DFT results

Calculations on Cs2Pd2PtSe4 (Fmmm, no. 69) (under biaxial strain of +0.75% in the (010) plane) with rev-vdW-DF2 yield a calculated min. direct gap of 1.131 eV.

With HISS, we obtain for MgCd2S3 (P3m1, no. 156) (under biaxial strain of -1% in the (0001) plane) a calculated min. direct gap of 2.974 eV.

With r²SCAN+D3(BJ), we obtain for NaLiMgCl4 (P2/m) a formation energy from the elements of -2.18 eV per atom.

Calculations on La2ZnPtO6 (R-3, no. 148) with PBEsol+U yield a conduction-band effective mass of 1.45 mₑ.

Calculations on ZnIn2Te4 (I-4) with PBEsol yield a formation energy from the elements of -0.32 eV per atom.

With PET-OMat-S (machine-learned potential), we obtain for Co7In (Fm-3m) a B_0 of 168 GPa.

With optB86b-vdW, we obtain for Au5Al3 (Cmmm, no. 65) (remark: doubtful: it includes the strain energy of another functional's geometry) a formation energy from the elements of -0.27 eV per atom.

With PET-OMAD-S+D3(BJ) (machine-learned potential), we obtain for CsRb2Mg3H9 (R3m, no. 160) a formation energy from the elements of -0.33 eV per atom.

With r²SCAN+D3(BJ), we obtain for Hg4At3Br5 (Cm, no. 8) a largest normal-mode wavenumber at the simulation cell's Brillouin-zone center of 231.4 cm⁻¹ and an alloy formation enthalpy from the Cmc21 parent compounds HgAt2 and HgBr2 of 8.125 meV atom⁻¹.

Calculations on BeZnGe2As4 (I-4, no. 82) (shear strain of +6.75% between the [100] and [001] directions) with DD-RSH-CAM yield a calculated energy gap of 0.81 eV.

Calculations on MgLiCuSnS4 (I-4, no. 82) (+3% (001) biaxial strain, out-of-plane dimension fixed) with RS-DDH+SOC yield a calculated min. direct gap of 2.311 eV.

Calculations on Ti3V2WRh3Ga3 (Imm2, no. 44) with HISS yield a density of states N(E) averaged over approximately E_F ± 0.4 eV of 0.141 states/eV per atom, a spin polarization near the Fermi level of -82.61 %, a largest local magnetic moment (spin contribution) of 2.683 μB and an alloy formation enthalpy from the F-43m parent compounds TiVRhGa and TiWRhGa of -43.36 meV atom⁻¹.